Simulation summary

Cl2Pb2Te in #62 was studied in r²SCAN+rVV10, where its density equals 6.49 g/cm³, its energy above competing phases equals 95 meV/atom and its cohesive energy equals 3.25 eV/atom. Within r²SCAN+rVV10, SrEu2Zn in Cmcm is found to have a mean surface energy of the equilibrium shape of 0.627 J/m², a share of the equilibrium shape on its main form of face of 21 %, a flatness of the equilibrium shape of 1.08, an elongation of the equilibrium shape of 1.02, a sphericity of the equilibrium shape of 0.96 and a formation energy of a 5 nm particle of 0.078 eV per atom. IrSr3 in #162 was studied in r²SCAN+rVV10, where its energy of formation equals -0.1 eV per atom. BCaO4Sc in #62 was studied in DFT (r2SCAN), where its shear modulus equals 55 GPa and its Young's modulus equals 144 GPa. Within RPBE, the (010) surface of GeAsSe in P2221 is found to have an adsorption energy of O by RPBE of 1.66 eV, an adsorption energy of CO by RPBE of -0.02 eV and an adsorption energy of O less that of CO by RPBE of 1.68 eV. MnO4Rh2 in #227 was studied in r²SCAN+U, where its energy of the cheapest swap of two unlike atoms equals 1.39 eV. Within DFT-PBEsol, Mo3V in #225 is found to have a bulk modulus of 264 GPa. Within DFT (r2SCAN), a (102)-oriented GeHfNb surface in #62 is found to have a surface energy of 2.3 J/m².